We ran GFN1-xTB (tight binding) on Al6NP4As in No. 156 and found that its lowest optical phonon frequency at Γ (imaginary shown as negative) is 45.30 1/cm.

When HgPb3Se2Te2 in No. 65 is calculated with GFN1-xTB (tight binding), the lowest optical phonon frequency at Γ (imaginary shown as negative) is -35.82 1/cm.

We ran PET-MAD-S 1.6+D3(BJ) (machine-learned potential) on ordered AlSe0.25S0.75 in No. 8 and found that its lowest optical phonon frequency at Γ (imaginary shown as negative) is 83.31 1/cm.

When ordered YSc0.5Ga0.5N2 in No. 25 is calculated with PET-OMat-S (machine-learned potential), the lowest optical phonon frequency at Γ (imaginary shown as negative) is -185.2 1/cm.